First-principles data

## ordered AgAlTe0.5Se1.5 in C2
DFT (PBEsol) results
CBM effective mass: 0.12 mₑ

## chalcopyrite MgSiAs2 in I-42d, +3.6% shear strain between [001] and [100]
SevenNet-l3i5+D3(BJ) (machine-learned potential) results
strain energy Es: 2.765 meV per atom
τ_shear: 1.059 GPa

## ZnCN2 in R-3m
TASK results
theoretical smallest valence-to-conduction band gap at the same k-point: 5.013 eV

## ordered Sr3Si0.5Ge0.5O in Imm2
DFT (PBEsol) results
VRH shear modulus G: 24.65 GPa
E_Hill: 63.58 GPa
highest Γ-point phonon frequency of the simulation cell: 344.7 1/cm
mixing energy relative to Sr3SiO and Sr3GeO in the Imma structure: 0.061 meV per atom
isotropic Poisson ratio (VRH): 0.290
longitudinal wave speed cL in a polycrystal: 4.357 km s⁻¹

## TaCo5 in Cmmm, lattice parameters set to TaRh5 values
DFT (PBEsol) results
DOS within ~0.2 eV of EF: 1.101 states/eV per atom
spin polarization ratio near the Fermi energy: -63.09 %
max. atomic spin moment ms: 1.638 Bohr magnetons

## Cs4AuBr3 in Cmmm
LDA (VWN) results
CBM effective mass: 0.61 mₑ

## CuAg in Pmmn
r²SCAN+SOC results
enthalpy of formation: 0.1 eV per atom

## V2GaC in P63/mmc, -1.5% biaxial strain in the (0001) plane
r²SCAN+SOC results
volume: 12 Å³ per atom